A defect pair of germanium incorporated on the aluminum sublattice and fluorine incorporated on the oxygen sublattice in α-alumina (charge 0) was studied in r2SCAN meta-GGA, where its Bader charge of one Al atom 2.3 Å from the defect center equals 2.52 e, its Bader charge of one Al atom 2.4 Å from the defect center equals 2.52 e, its Bader charge of one O atom 2.4 Å from the defect center equals -1.63 e, its Bader charge of one O atom 2.5 Å from the defect center equals -1.63 e, its partial charge q from Bader analysis of one O atom 2.6 Å away from the defect center, the lower in signed value of 2 types there equals -1.68 e and its mean Bader charge on the 2 O atoms in the higher-valued of 2 groups at 2.6 Å from the defect centre equals -1.60 e.